With PBEsol, we obtain for the band of the antisymmetric deformation of CH3 bonded to Si (6 modes per cell) at the reacting site before the step O-SiMe3* + AlMe3 → O-AlMe2* + SiMe4 (earlier: SiMe3(NMe2) binds at O-H and loses NMe2 as HNMe2) on α-cristobalite SiO2(101) surface with 4.9 single silanol groups per nm² (1.6 nm² cell) (remark: not checked against measurements) an absolute IR intensity A per cell (E-field perpendicular to the surface) of 11 km/mol.

Calculations on B_Si-Be_Si in 4H-SiC (4H polytype, charge 0, spin 1/2, on the hexagonal site of Si and the hexagonal site of Si, about C1 symmetry, nucleus: Si with 4 C at 1.87 to 1.90 Å, 1.87 Å from the atom with the most spin) with DD-PBE0 on HSE06 geometries (remark: the cell is far too small for this state) yield a site spin magnetisation (Voronoi-cell integration) of 0.001 electrons.

Calculations on an In atom (bonded to 5 O; to 6 O without the defect; 3.68 Å from the defect) at interstitial H (charge -1; as H on metal; nearest metals In at 1.9 Å, In at 2.0 Å, In at 2.9 Å, In at 3.1 Å and In at 3.3 Å) in amorphous In-Zn oxide (In:Zn = 5:1) with LAK on r²SCAN geometries (remark: such values missed their lab check, which had only other elements; a learned potential made the glass; usually not the lowest form at this charge; includes a lasting rearrangement of the glass) yield a C_Q (e²qQ/h) of ¹¹⁵In of 347 MHz.

With r²SCAN on HSE06 geometries, we obtain for Cu_Zn-Sn_Zn in zinc oxide ZnO (charge +2, spin 1/2, about C1 symmetry, nucleus: Sn with 4 O at 1.95 to 1.96 Å, part of the defect, 3.49 Å from the atom with the most spin) (remark: rough, as it's sensitive to the k-mesh; the isotropic part lacks core polarization) a ¹¹⁹Sn isotropic hyperfine parameter of 32.4 MHz and an anisotropic part (A∥ − a)/2 of the ¹¹⁹Sn hyperfine interaction of -0.78 MHz.

With r²SCAN ΔSCF on r²SCAN+rVV10 geometries, we obtain for a Ta atom (in C6H18N3Ta; bonded to 3 N, and to 3 O of the surface) of the adsorbed product of the step O-H* + O-Ta(NMe2)4* → (O)2Ta(NMe2)3* + HNMe2 (earlier: Ta(NMe2)5 binds at O-H and loses NMe2 as HNMe2) on La2O3(0001) (hexagonal, hydroxylated, 10.0 OH/nm²) (coverage 0.83 per nm²) (remark: not checked against measurements; one of several forms of this termination; the surface is metastable, as it has a lower form; the product may have lower forms; a little less sure, as it converged slowly; less sure for a transition metal in a compound) a Ta 4f7/2 binding energy shift with respect to the Ta atom bonded to 5 N in Ta(NMe2)5 vapour of -1.22 eV and a final-state (screening) part of the Ta 4f7/2 shift (relative to Ta bonded to 5 N in gaseous Ta(NMe2)5) of -0.66 eV.

Calculations on interstitial manganese diffusion in tantalum nitride Ta4N5 (space group I4/m) with r²SCAN yield a manganese Bader net charge in the minimum-energy state of 1.26 e, a local magnetic moment on Mn in the most stable configuration of 3.91 Bohr magnetons, a ΔV_rel (ground state) of 5.6 Å^3 and a shortest Mn–N interatomic distance in the most stable configuration of 2.19 Å.

With harmonic transition-state theory on optB88-vdW//rev-vdW-DF2, we obtain for Si2Cl6(ads) → 2 SiCl3(ads) on NbSi2(10-12) (Si-terminated) with a preadsorbed F coverage of 13.7 nm⁻² (1.53 nm² cell) (remark: the same calculation in rev-vdW-DF2 missed its lab check on clean surfaces' barriers; the surface itself rearranges; the barrier may be too high, as the path starts above the reactants' lowest state; the layer rearranges into a higher form than its reference, and a lower one may exist; may include a further rebuilding of the surface; no saddle, and the path may rise further; may be too fast, as any rise to the separated fragments isn't counted) a lg(k_fwd/s⁻¹) at 200 °C of -20.9, a lg(k_fwd/s⁻¹) at 300 °C of -14.8 and a lg(k_fwd/s⁻¹) at 400 °C of -10.6.

With r²SCAN+rVV10 on rescaled rev-vdW-DF2 geometries, we obtain for upward diffusion of subsurface carbon at the Al/Ru-terminated (110) facet of RuAl (1.3 C atoms/nm², from its most stable site up to 2.15 Å deep to that on the surface) (remark: not checked against measurements; the slab may have a lower magnetic state) an overall activation energy (no ZPE) of 0.58 eV.

Calculations on Cl_O-F_O in m-ZrO2 (charge -1, spin 1/2, on the O site with 3 Zr at a mean 2.09 Å and the O site with 3 Zr at a mean 2.09 Å, about C1 symmetry, nucleus: Zr with 7 O at 2.06 to 2.26 Å, 3.19 Å from the atom with the most spin) with PBEsol on HSE06 geometries (remark: this charge is never the stable one) yield a site spin magnetisation (Voronoi-cell integration) of 0.121 electrons.

Calculations on an O atom (bonded to 3 In at 2.06 to 2.15 Å) in In-Zn-O in the amorphous phase (In:Zn at. ratio 2:1) (defect-free, quenched sample 7) with r²SCAN with semicore states (remark: such values missed their lab check; a learned potential made the glass) yield a nuclear quadrupole coupling constant C_Q of ¹⁷O of 3.99 MHz.

With transition-state theory on RPBE//r²SCAN+rVV10, we obtain for the reaction In(CH3)3(g) → In(CH3)2* + CH3* (dissociative adsorption) at two neighbouring rebonded atoms at a step's foot (bare Si and bare Si) on H-covered Si(001)-(2×1) with rebonded SB step edges, apart from the reacting sites (4.73 nm² cell) (remark: r2SCAN+rVV10 missed its lab check on barriers; a barrierless path may exist; a lower path may exist) a decadic logarithm of the rate per available site in 1/s, from the gas phase over the barrier, at 1 Torr and 600 °C of -1.4, a decadic logarithm of the rate per available site in 1/s, from the gas phase over the barrier, at 1 Torr and 800 °C of -0.7 and a decadic logarithm of the rate per available site in 1/s, from the gas phase over the barrier, at 1 Torr and 1000 °C of -0.3.

Calculations on Li_Zn-v_In in indium gallium zinc oxide InGaZnO4 (space group P2/m) (with its cations ordered, on the In site with 6 O neighbours at a mean 2.19 Å, net spin 1 μB at charge -1 and 2 μB at charge -2, in a metastable form at charge -1) with HSE06 (remark: may be a broken-symmetry spin state; one charge is never the lowest (negative U); the carrier's state changes on the way, so the curve is extrapolated; from an extrapolated curve; such barriers missed their lab check, and real ones can be far lower) yield a ΔEb for electron capture, q = -1 (classical, from potential energy curves along the configuration coordinate) of 0.16 eV and a Marcus barrier for conduction-band electron capture by the -1 charge state of 0.32 eV.

With r²SCAN+rVV10, we obtain for NO on clean Al(111) (coverage 0.91 per nm², intact) (remark: at best metastable, as a reacted form is lower in r2SCAN+rVV10) a closest bonding distance of adsorbate N to surface Al of 1.86 Å, a closest bonding distance of adsorbate O to surface Al of 1.77 Å and a largest Δr(N–O) upon adsorption of 0.315 Å.

Calculations on a single Pt adatom on bare monoclinic HfO2(-111) with PBEsol (remark: the same calculation in r2SCAN+rVV10 missed its lab check on barriers; the adatom is metastable, as it's lower once it enters or rearranges the surface) yield a lowest hopping diffusion barrier of 1.096 eV.

Calculations on a Ga atom (bonded to 4 O; 3.93 Å from the defect) at interstitial H (charge -1; as a hydroxyl; nearest metals Ga at 2.5 Å, Ga at 2.8 Å, Ga at 2.8 Å, Ga at 2.8 Å and Zn at 3.2 Å) in Ga-Zn-O in the amorphous phase (Ga:Zn at. ratio 5:1) with r²SCAN (remark: not checked against measurements; a learned potential made the glass; metals trap two of the electrons; without the cell's charged background, about 0.2 eV higher per unit of positive charge; with the core hole its sign may differ) yield an initial-state Ga 1s core-level shift (CLS) from the mean Ga binding energy in the defect-free film of -0.19 eV and a Ga 1s BE shift (initial state only, same atom, defective minus pristine) of -0.24 eV.

Calculations on an ordered monolayer of the amine C6H7N (R-NH2 → RNH2*, R = phenyl) on bare NiAl(110) (3.46 molecules per nm², 2 per cell) with optB88-vdW on rev-vdW-DF2 geometries (remark: not checked against measurements; noisy by about 0.05 eV) yield a work function of the bare surface of 4.89 eV.